First-principles data

Calculations on Fe$_6$O (P$\bar{3}$1m, #162) with vdW-DF-cx yield a net spin moment of 2.17 μB/atom.